First-principles data

chalcopyrite AgInSe2 (No. 122), (110)-oriented surface, 12.9 Å thin film by r²SCAN+D3(BJ)-ATM => electron affinity χ 4.6 eV
RhMnS4 (P21/c), (010) surface, 11.0 Å film by DFT-PBEsol (remark: doubtful) => electron affinity χ 4.7 eV